Q: What does r²SCAN+rVV10 give for C32H30Si2 (P-1)?
A: The conduction-band density-of-states effective mass is 3.2 m_0, the 300 K effective density of conduction-band states N_C is 1.4e+20 cm⁻³, the E_CB2 − E_CB1 is 1.74 eV, the hole effective mass m_p* is 11 m_0, the density-of-states mass m_d* for holes is 7.3 m_0 and the valence-band effective DOS at 300 K is 4.9e+20 cm⁻³.

Q: What does r²SCAN give for La2Ag5Zn5 (Pmmm, #47)?
A: The La 5d projected DOS at the Fermi level (states/eV per La atom) is 1.41, the La 4f projected DOS at the Fermi level (states/eV per La atom) is 0.13, the Ag 4d projected DOS at the Fermi level (states/eV per Ag atom) is 0.051 and the Zn 3d projected DOS at the Fermi level (states/eV per Zn atom) is 0.009.

Task: estimate the r²SCAN result for Y2ScIr2 (P4/mbm, #127).
Answer: unscreened free-electron (Drude) plasma energy 2.81 eV, first (lowest) plasmon energy 11.90 eV, solar absorptance at zero transmittance 42 %, T_vis of a 10 nm film 21 %, spectral width of the hyperbolic regime 0.00 eV and ⟨ε_2^inter⟩ (800–2500 nm) 41

Task: estimate the r²SCAN result for Mn3SeS3 (I-43m).
Answer: average volume per atom 18.9 Å3/atom

Task: estimate the r²SCAN result for YNi2Ge3 (I4/mmm, #139).
Answer: unscreened free-electron (Drude) plasma energy 4.31 eV, minimum unscreened ħω_p over polarizations 3.61 eV, first (lowest) plasmon energy 16.58 eV, plasmonic FOM (−Re ε/Im ε) at 633 nm 0.09, solar absorptance at zero transmittance 43 % and T_vis of a 10 nm film 32 %

Q: What does r²SCAN shifted to the HSE06 gap give for Rb2Na2CmO4 (C2/m, #12)?
A: The static refractive index n(0) is 1.87, the high-frequency dielectric constant is 3.49, the refractive index at 589 nm is 1.87, the Δn(λ → ∞) is 0.245, the birefringence (λ = 589 nm) is 0.257 and the threshold energy for direct absorption of 1 per micrometer is 1.68 eV.

Q: What does r²SCAN give for Ta3Ni2Si (Fd-3m, #227)?
A: The average volume per atom is 14.3 Å3/atom.

Q: What does r²SCAN give for RbHSO4 (P2_1/c, #14)?
A: The effective hole mass parallel to b is 49 m_0.

Task: estimate the r²SCAN result for MgMn4S8 (R-3m, #166).
Answer: total magnetic moment per atom 0.31 μB per atom

Task: estimate the r²SCAN+rVV10 shifted to the HSE06 gap result for CrGeS3 (P21/m).
Answer: refractive index along the c axis at 589 nm 4.06, refractive index along the b axis at 589 nm 5.09 and a-axis refractive index at 589 nm 5.56

Q: What does r²SCAN give for Li3Y3PaS8 (R-3m, #166)?
A: The Li-site V_zz is 0.025 ×10²¹ V/m², the (V_xx − V_yy)/V_zz at the Li site is 0.21, the Li quadrupolar coupling magnitude is 0.024 MHz, the highest Li NQR frequency is 0.012 MHz, the Y-site V_zz is 1.93 ×10²¹ V/m² and the (V_xx − V_yy)/V_zz at the Y site is 0.29.

Task: estimate the r²SCAN result for Mg5In6Ga (Immm).
Answer: Ga-site V_zz 2.63 ×10²¹ V/m², (V_xx − V_yy)/V_zz at the Ga site 0.31, Ga quadrupolar coupling magnitude 10.9 MHz and highest Ga NQR frequency 5.52 MHz

Task: estimate the r²SCAN result for InGa2CrSe6 (C2/c, #15).
Answer: 3d orbital population per Cr atom (occupied states) 4.7, DOS-weighted average of E − E_VBM over occupied Cr 3d states -2.35 eV, 4p orbital population per Se atom (occupied states) 4.5 and DOS-weighted average of E − E_VBM over occupied Se 4p states -2.66 eV

Q: What does r²SCAN+rVV10 give for C19H20INO3 (P1, #1)?
A: The conduction-band density-of-states effective mass is 4.2 m_0, the 300 K effective density of conduction-band states N_C is 2.1e+20 cm⁻³, the E_CB2 − E_CB1 is 1.11 eV, the hole effective mass m_p* is 1.8 m_0, the density-of-states mass m_d* for holes is 4.7 m_0 and the valence-band effective DOS at 300 K is 2.5e+20 cm⁻³.

Q: What does r²SCAN give for Nb10Si6C (P-31m)?
A: The bulk modulus B_0 is 212 GPa.

Q: What does r²SCAN+rVV10 give for CsScUSe5 (Cmcm, #63)?
A: The Sc quadrupolar coupling magnitude is 10.0 MHz and the highest Sc NQR frequency is 2.11 MHz.